Simulation summary

[r²SCAN+rVV10] Cd-Bi compound CdBi2 in I4122: formation energy = 0.07 eV/atom
[Boltzmann equation in r²SCAN] Cu2CdSnSeS3 in Cm: wave-like tunneling fraction of the lattice thermal conductivity at 300 K from the Boltzmann transport equation with r2SCAN = 1.94 %, anisotropy factor κ_lat(max)/κ_lat(min) at T = 300 K from the BTE with the r2SCAN meta-GGA = 1.19, minimum over directions of the lattice thermal conductivity κl at 300 K from r2SCAN Boltzmann transport = 4.75 W/m-K, mode-averaged phonon linewidth normalized by frequency at 300 K with the r2SCAN meta-GGA = 3.2 %, r2SCAN direction-averaged lattice thermal conductivity κL at 300 K = 5.36 W/m-K
[r²SCAN] Ag2HgSiO4 in Fmm2: magnetic moment per atom = 0.00 Bohr magnetons per atom
[r²SCAN] Al8Si in I4/mmm: atomic volume = 15.6 Å^3/atom
[r²SCAN+rVV10] Sb8Se3 in R-3m: formation energy = -0.11 eV/atom
[Boltzmann equation in the hybrid HSE06, with In's mass set to 65.4] indium aluminum nitride In2AlN3 in Cmc21, temperature: 300, mass of: In, mass: 65.4: average κL at 300 K (HSE06 BTE, one element's mass modified) = 63.77 W/m-K, lattice thermal conductivity along the most conductive direction at 300 K from the Boltzmann transport equation (HSE06, atomic mass of one element changed) = 66.50 W/m-K, lowest directional κL at 300 K from the HSE06 phonon Boltzmann transport equation with one element's mass modified = 58.46 W/m-K, HSE06 BTE anisotropy factor of κ_lat (max/min over directions) at T = 300 K with the mass of one atomic species changed = 1.14, average κL without isotope scattering at 300 K (HSE06 BTE, one element's mass modified) = 63.97 W/m-K, mean relative phonon linewidth at 300 K (BTE, HSE06, one element's mass changed) = 0.38 %
[r²SCAN+rVV10] ordered ZnSnSb0.5P1.5 in C2: a-axis lattice thermal conductivity at 300 K (r2SCAN, phonon BTE) = 17.92 W/m-K, lattice contribution to the thermal conductivity along b at 300 K (Boltzmann transport, r2SCAN meta-GGA) = 17.60 W/m-K, c-axis lattice thermal conductivity at 300 K from the Boltzmann transport equation with r2SCAN = 20.07 W/m-K, mean free path above which phonons carry half of the heat at 300 K (Boltzmann transport, r²SCAN) = 231.9 nm, average LTC at 300 K excluding isotope scattering, from r2SCAN Boltzmann transport calculations = 19.84 W/m-K, Γ_4ph/Γ_total of heat-carrying phonons at 300 K (r2SCAN, BTE) = 14.0 %
[r²SCAN] Nb-Rh-Pd compound Nb6RhPd in P4/mmm, (100) surface plane: surface energy γ = 2.23 J/m²
[r²SCAN+rVV10] CsPbPS4 in Pnma: magnetic moment per atom = 0.00 Bohr magnetons per atom
[r²SCAN+rVV10] cesium silver neodymium bromide Cs2AgNdBr6 in Fm-3m, (210) surface plane (remark: perhaps lowered by a distortion): surface energy γ = 0.31 J/m²
[r²SCAN] zinc indium tin oxide ZnIn2SnO6 in Ibca, (111) surface plane: ionization potential = 6.39 eV
[r²SCAN] perovskite CaSnO3: magnetic moment per atom = 0.00 Bohr magnetons per atom
[r²SCAN+U] LiFe2F6 in P42nm: magnetic moment per atom = 0.00 Bohr magnetons per atom
[r²SCAN] LaTeI in Pnma: magnetic moment per atom = 0.00 Bohr magnetons per atom
[r²SCANh] Sc2TeO6 in P321: magnetic moment per atom = 0.00 Bohr magnetons per atom
[PBEsol, with HSE06's band energies] AgHgCdAlS4 in I-4, carriers: electrons: best-axis electron mobility from a full-matrix-element calculation = 290 cm² V⁻¹ s⁻¹, ab-plane electron mobility μe for tetragonal, trigonal or hexagonal symmetry = 270 cm² V⁻¹ s⁻¹, c-axis electron mobility (tetragonal, trigonal or hexagonal) = 290 cm² V⁻¹ s⁻¹, μ(m*_DOS/m0)^(3/2) for electrons = 24 cm² V⁻¹ s⁻¹, electron transport relaxation time τe = 33 fs, magnitude of the Seebeck coefficient at an electron concentration of 10¹⁸ cm⁻³ in that model = 260 μV K⁻¹